DFT results

DFT (PBEsol) predicts that Hf<sub>4</sub>CN(010) (Cmmm) (thickness t = 3.8 Å) has a work function of 3.76 eV.
MS-PBEl predicts that a Pt<sub>i</sub><sup>0</sup> center in In<sub>3</sub>AgAuPtY<sub>3</sub> (P3) (27-site supercell) has a density of states within about 0.4 eV of the Fermi level of 0.404 states/eV per atom.
r²SCAN+D3(BJ) predicts that a Cu<sub>Ti</sub><sup>0</sup> center in Al<sub>2</sub>Cu<sub>2</sub>Pd<sub>2</sub>TiZr (P-4m2) (32-site supercell) has a density of states within about 0.4 eV of the Fermi level of 0.464 states/eV per atom.
hybrid DFT (HSE06) gives In<sub>4</sub>La<sub>3</sub>Mg<sub>2</sub>(010) (C2/m) (thickness t = 9.9 Å) (remark: doubtful: it includes the strain energy of another functional's geometry) a surface energy of 0.97 J/m2.
rSCAN predicts that ZrSr<sub>3</sub>Ba<sub>3</sub>O<sub>8</sub> (C2/m) has a hole mass (harmonic mean over directions) of 0.911 m_e.
OFR2 gives a Vac<sub>Sc</sub><sup>0</sup> center in Sc<sub>2</sub>SbTe (R-3m) (28-site supercell) a density of states within about 0.4 eV of the Fermi level of 0.430 states/eV per atom.
DFT (PBEsol) predicts that NbMgCaN<sub>3</sub> (C2) has a hole mass (harmonic mean over directions) of 0.594 m_e and a highest zone-centre vibration of the computed cell of 801.5 cm⁻¹.
DFT (PBEsol) predicts that CaBa<sub>3</sub>S<sub>4</sub> (Cmmm) (remark: doubtful) has a hole mass (harmonic mean over directions) of 0.527 m_e.